First-principles data

compound; space group; case; functional; electron effective mass [m_0]
ThSe2Cl2; C2/m; sheet, 2 layers; HSE06+D3(BJ); 1.36